According to AM05, orthorhombic Ca₂Cs₄Cl₄IBr₃ (Amm2) has a calculated bandgap energy of 4.58 eV.
According to DFT-r2SCAN, PdPt5AlIn (Immm) has a calculated bandgap energy of 0.00 eV.